{"compound": "Ta3Mo2Pt", "space_group": "#123", "method": "DFT-r2SCAN", "shear modulus G [GPa]": 82.1, "Young modulus [GPa]": 222, "Poisson's ratio": 0.35, "calculated density [g/cm^3]": 15.4, "bulk modulus −V(∂P/∂V) [GPa]": 245, "universal anisotropy index A^U": 0.53}
{"compound": "Y4Sc3S8", "space_group": "#12", "method": "DFT-r2SCAN", "shear modulus G [GPa]": 56.2, "Young modulus [GPa]": 138, "Poisson's ratio": 0.23, "calculated density [g/cm^3]": 3.97, "bulk modulus −V(∂P/∂V) [GPa]": 85.6, "universal anisotropy index A^U": 0.72}
{"compound": "Mg2PdSn2", "space_group": "#141", "method": "DFT-r2SCAN", "shear modulus G [GPa]": 25.2, "Young modulus [GPa]": 67.6, "Poisson's ratio": 0.34, "calculated density [g/cm^3]": 6.08, "bulk modulus −V(∂P/∂V) [GPa]": 71.2, "universal anisotropy index A^U": 2.3}
{"compound": "La2Mg4CoPt", "space_group": "#38", "method": "DFT-r2SCAN", "shear modulus G [GPa]": 27.4, "Young modulus [GPa]": 70.3, "Poisson's ratio": 0.28, "calculated density [g/cm^3]": 5.57, "bulk modulus −V(∂P/∂V) [GPa]": 53.6, "universal anisotropy index A^U": 1.2}
{"compound": "CaYAuGa", "space_group": "#99", "method": "DFT-r2SCAN", "shear modulus G [GPa]": 32.0, "Young modulus [GPa]": 81.4, "Poisson's ratio": 0.27, "calculated density [g/cm^3]": 6.98, "bulk modulus −V(∂P/∂V) [GPa]": 59.6, "universal anisotropy index A^U": 0.34}
{"compound": "Co7Ni3", "space_group": "#38", "method": "DFT-r2SCAN", "shear modulus G [GPa]": 104, "Young modulus [GPa]": 269, "Poisson's ratio": 0.29, "calculated density [g/cm^3]": 9.15, "bulk modulus −V(∂P/∂V) [GPa]": 217, "universal anisotropy index A^U": 1.5}
{"compound": "LaYRhAg", "space_group": "#216", "method": "DFT-r2SCAN", "shear modulus G [GPa]": 16.4, "Young modulus [GPa]": 46.0, "Poisson's ratio": 0.41, "calculated density [g/cm^3]": 7.75, "bulk modulus −V(∂P/∂V) [GPa]": 81.5, "universal anisotropy index A^U": 1.3}
{"compound": "Mg2InVN4", "space_group": "#31", "method": "DFT-r2SCAN", "shear modulus G [GPa]": 62.8, "Young modulus [GPa]": 164, "Poisson's ratio": 0.31, "calculated density [g/cm^3]": 4.38, "bulk modulus −V(∂P/∂V) [GPa]": 143, "universal anisotropy index A^U": 0.02}
{"compound": "BaSr2(AsO4)2", "space_group": "#166", "method": "DFT-r2SCAN", "shear modulus G [GPa]": 42.0, "Young modulus [GPa]": 108, "Poisson's ratio": 0.29, "calculated density [g/cm^3]": 5.23, "bulk modulus −V(∂P/∂V) [GPa]": 85.5, "universal anisotropy index A^U": 0.33}
{"compound": "Sr4Pt3Ge", "space_group": "#25", "method": "DFT-r2SCAN", "shear modulus G [GPa]": 19.2, "Young modulus [GPa]": 50.9, "Poisson's ratio": 0.32, "calculated density [g/cm^3]": 7.55, "bulk modulus −V(∂P/∂V) [GPa]": 47.4, "universal anisotropy index A^U": 0.25}
{"compound": "KIO2F2", "space_group": "#29", "method": "DFT-r2SCAN", "shear modulus G [GPa]": 8.3, "Young modulus [GPa]": 22.4, "Poisson's ratio": 0.34, "calculated density [g/cm^3]": 3.74, "bulk modulus −V(∂P/∂V) [GPa]": 22.6, "universal anisotropy index A^U": 1.6}
{"compound": "Pb3Ho2Sn3S12", "space_group": "Pmc21", "lab value": "Pb3Ho2Sn3S12 (orthorhombic): density = 6.222 g/cm³ (calculated from X-ray cell)", "method": "DFT-r2SCAN", "shear modulus G [GPa]": 32.3, "Young modulus [GPa]": 81.3, "Poisson's ratio": 0.26, "calculated density [g/cm^3]": 6.10, "bulk modulus −V(∂P/∂V) [GPa]": 55.8, "universal anisotropy index A^U": 0.07}
{"compound": "ScHfMo4", "space_group": "#216", "method": "DFT-r2SCAN", "shear modulus G [GPa]": 61.7, "Young modulus [GPa]": 167, "Poisson's ratio": 0.35, "calculated density [g/cm^3]": 9.35, "bulk modulus −V(∂P/∂V) [GPa]": 186, "universal anisotropy index A^U": 0.15}
{"compound": "PdZn5", "space_group": "#65", "method": "DFT-r2SCAN", "shear modulus G [GPa]": 38.8, "Young modulus [GPa]": 105, "Poisson's ratio": 0.35, "calculated density [g/cm^3]": 8.64, "bulk modulus −V(∂P/∂V) [GPa]": 119, "universal anisotropy index A^U": 2.1}
{"compound": "Sr3Pd2Al4", "space_group": "C2/m", "method": "DFT-r2SCAN", "shear modulus G [GPa]": 21.9, "Young modulus [GPa]": 57.1, "Poisson's ratio": 0.30, "calculated density [g/cm^3]": 4.22, "bulk modulus −V(∂P/∂V) [GPa]": 48.0, "universal anisotropy index A^U": 0.22}
{"compound": "Ti2Rh5Ge", "space_group": "#55", "method": "DFT-r2SCAN", "shear modulus G [GPa]": 108, "Young modulus [GPa]": 282, "Poisson's ratio": 0.30, "calculated density [g/cm^3]": 10.2, "bulk modulus −V(∂P/∂V) [GPa]": 237, "universal anisotropy index A^U": 0.36}